rhombohedral CrF₃ in R3̄c
functional: DFT-HSE06
sizes of the largest moments within atomic spheres (Cr): 2.43 μB
measured: ordered moment = 3 μB (rhombohedral VF3 type, for Cr, neutron diffraction)

orthorhombic UMoO₅ in Pcca
functional: DFT-HSE06
sizes of the largest moments within atomic spheres (U): 0.88 μB
sizes of the largest moments within atomic spheres (Mo): 0.38 μB

inverse spinel CuCo₂O₄ in Imma
functional: DFT-HSE06
sizes of the largest moments within atomic spheres (Co): 2.55 μB
sizes of the largest moments within atomic spheres (Cu): 1.08 μB
sizes of the largest moments within atomic spheres (O): 0.33 μB

rhombohedral UNpCl₆ in R3̄
functional: DFT-HSE06
sizes of the largest moments within atomic spheres (Np): 3.71 μB
sizes of the largest moments within atomic spheres (U): 2.73 μB

cubic CuHfF₆ in Fm3̄m
functional: DFT-HSE06
sizes of the largest moments within atomic spheres (Cu): 0.86 μB

monoclinic Co₂Ta₂O₇ in C2/m
functional: DFT-HSE06
sizes of the largest moments within atomic spheres (Co): 2.61 μB

monoclinic Ag₃InCl₈ in C2/m
functional: DFT-HSE06
sizes of the largest moments within atomic spheres (Ag): 0.29 μB
sizes of the largest moments within atomic spheres (Cl): 0.20 μB

rhombohedral Cs₃Ce₃SnS₈ in R3̄m
functional: DFT-HSE06
sizes of the largest moments within atomic spheres (Ce): 0.98 μB